* O-deficient site (V_O) with added H close to the a-HfO2/a-InGaZn4O7 interface, d_int = 1.8 Å (in a-InGaZn4O7, from interface #1): r2SCAN (remark: one site in one model; a lower structure may be missing; the passivant doesn't stay bonded at the defect; not checked against measurements) binding energy (positive if bound) relative to interstitial H 5.8 Å into the amorphous InGaZn4O7 (Fermi level at the VBM of amorphous InGaZn4O7) 0.32 eV, binding energy (positive if bound) relative to interstitial H 5.8 Å into the amorphous InGaZn4O7 (Fermi level at the CBM of amorphous InGaZn4O7) 0.32 eV